crystal & method & remark & result \\
\hline
film of Co(0001) on SrHfO3(001) (orthorhombic perovskite structure) & r2SCAN+rVV10 & this method failed a lab check: a work of adhesion's change between two substrates & work of separation 1.53 J/m²; work of adhesion (at most twice the metal's surface energy) 1.53 J/m²; contact angle 114 degrees \\
Ni3S2(10-11)/TiN(100) interface & r2SCAN+rVV10 & - & work of separation 1.28 J/m²; shortest distance across 1.88 Å; contact potential 1.89 eV \\
R-3 MgPdF6(01-12) on R-3c TeO3(01-12) & r2SCAN+rVV10 & - & work of separation 2.28 J/m²; shortest distance across 1.92 Å; interface dipole -0.283 eV \\
P63/mmc Hf(0001) on Pm-3m Ni3Ge(111) & r2SCAN+rVV10 & - & work of separation 4.58 J/m²; shortest distance across 2.49 Å; contact potential -0.539 eV \\